Computed values

When Ge substituting for As in tetragonal Fe2As [P4/nmm] (25% Ge) is calculated with GGA-PBE, the cell length a is 3.657 Å, the c-axis length is 5.837 Å, the mean distance between the dopant and its 9 nearest neighbours is 2.504 Å and the change in average atomic volume is 0.120 %.
We ran HSE06@PBE on an AgCl(10-10) slab [P6_3mc] (14.6 Å film) and found that its conduction band minimum below the vacuum level is 4.72 eV. As measured, AgCl (Fm-3m) has an electron affinity of 3 eV.